Pt4MoSe10 (C2/m) by LDA -> net moment 0.08 μB/atom
Hf3SSe3Te2 (P3m1) by r2SCAN+D3(BJ) -> density of states within about 0.2 eV of the Fermi level 0.158 states/eV per atom